DFT results

Compound, Symmetry, System, Functional, Remark, Result
FeSi-type RuSi, P213, (321) surface, r2SCAN meta-GGA, may be polar, surface energy 2.54 J/m²
Ta₇(P₂O₇)₈(001), P-1, -, r2SCAN meta-GGA, -, surface energy 0.74 J/m²
Li₈PbO₆, R-3, -, r2SCAN meta-GGA, -, shear modulus 56 GPa; Young's modulus 139 GPa
Sr₃Ge₂N₂(101), P2₁/m, -, r2SCAN meta-GGA, -, work function 2.65 eV
Li₂ZnMnF₆, R3, -, HSE06 hybrid DFT, -, calculated band gap 5.25 eV
InAl₂N₃, Cmc2₁, -, G0W0 with the Wannier-Mott model (from r2SCAN), with the binding by the Wannier-Mott model, calculated optical gap by G0W0 and the Bethe-Salpeter equation 3.81 eV; energy of the lowest direct exciton by G0W0 and the Bethe-Salpeter equation 3.81 eV
YRu₄Sn₆, I-42m, -, r2SCAN meta-GGA, -, energy of formation -0.33 eV per atom
Pr₂PdO₄, I4/mmm, -, r2SCAN meta-GGA, -, density 7.40 g/cm³; energy above competing phases 49 meV/atom
Sr₂BiScO₆, P2₁/c, -, HSE06 hybrid DFT, -, lattice thermal conductivity in its best direction at 300 K by the Boltzmann equation in HSE06 3.90 W/(m K)
Cs₂RbAu₇, Cmmm, -, r2SCAN meta-GGA, -, energy of formation -0.32 eV per atom
PbCuAsO₄, P2/c, -, HSE06+D3, -, calculated band gap 3.11 eV
LaHBr₂, P6₃/mmc, -, "AMSET without the carriers' screening of phonons (r2SCAN's bands fitted to HSE06's, with spin-orbit coupling)", -, share of polar phonons in the pure crystal's scattering of electrons at 600 K 100 %; ratio of the best axis's peak power factor with electrons at 600 K by AMSET to the worst axis's at that doping 8.5; peak power factor with electrons at 600 K by AMSET along the best axis 4.0 μW/(cm K²); conductivity with 10¹⁹ electrons per cm³ at 600 K by AMSET 6 S/cm; mobility with 10¹⁹ electrons per cm³ at 600 K by AMSET 4 cm²/(V s)
SnMoO4, I41md, -, "HSE06, on the structure from HSEsol, of the electrons alone, at long wavelengths", -, refractive index in HSE06 2.552; birefringence in HSE06 0.203
AgHg₂GaS₄(001), I-42m, -, r2SCAN+rVV10, -, ionization potential 5.70 eV
Sn₄S₅(211), I4/m, -, r2SCAN+rVV10, -, work function 4.32 eV
Sc₂SbTe, P6₃/mmc, -, r2SCAN meta-GGA, -, density 5.51 g/cm³; energy above competing phases -14 meV/atom; cohesive energy 4.48 eV/atom; states at Fermi level 0.63 per eV per atom